chalcopyrite As2MgSi(110) surface, slab thickness = 10.5 Å
functional: r²SCAN
remark: doubtful: it includes the strain energy of another functional's geometry
surface energy: 0.8 J/m²